Computed values

Compound & Symmetry & Functional & Remark & Mean electron effective mass [electron masses] \\
\hline
rhombohedral LuH2Br & R-3m & DFT-LDA & - & 0.58 \\
monoclinic Sr2CaIn2As4 & C2/m & GGA-PBEsol & doubtful: the gap is so narrow that the bands may be inverted & 0.31 \\
trigonal Ba3SrNb2O9 & P-3m1 & GGA-PBEsol & doubtful: the result may have an error that comes from the set-up or the analysis & 0.76 \\
Y2MnAsO8 & I-4m2 & r2SCAN meta-GGA & doubtful & 2.49 \\